Simulation summary

We ran PBE+rVV10L on Ag$_4$PdNiSn$_2$ (space group Pm, No. 6) (under biaxial strain of +2% in the (001) plane, other dimensions fixed) and found that its density of states within about 0.2 eV of the Fermi level is 0.425 states/eV per atom.

We ran PET-OMat-S (machine-learned potential) on Chevrel-phase NdMo$_6$Se$_8$ and found that its volume is 21.1 Å³/atom.

We ran r2SCAN on Sn$_2$SSe (space group P4/mmm, No. 123) and found that its volume is 25.9 Å³/atom.

When Nb$_6$AsP$_5$ (space group C2, No. 5) (+3% [100] uniaxial strain, lateral dimensions fixed) is calculated with PBE, the mean distance to the nearest neighbour is 2.545 Å, the shortest distance from As to its first shell of neighbours is 2.607 Å and the longest distance from As to its first shell of neighbours is 2.637 Å.